Calculated properties

SevenNet-0 (machine-learned potential) predicts that zinc-blende AlAs [F-43m] has an empirical-model Hv of 5.289 GPa, an aggregate compressional wave velocity VP of 5.668 km/s, a polycrystalline shear wave velocity of 3.119 km/s and a θD^el of 361.4 K. In experiments on it, the microindentation hardness is 5 GPa (sphalerite, 50 g load), the longitudinal speed of sound is 5.7 km/s (approximate, derived from GaAs/AlAs superlattice line frequencies with elastic model, along growth axis, Raman folded acoustic phonons) and the Debye temperature is 417 K (cubic, 300 K). MACE-MPA-0+D3(BJ) (machine-learned potential) gives zinc-blende AlP [F-43m] an empirical-model Hv of 6.601 GPa, an aggregate compressional wave velocity VP of 8.183 km/s, a polycrystalline shear wave velocity of 4.276 km/s and a θD^el of 523.6 K. As measured, it has a Vickers hardness of 9.4 GPa (zincblende) and a Debye temperature of 687 K (300 K).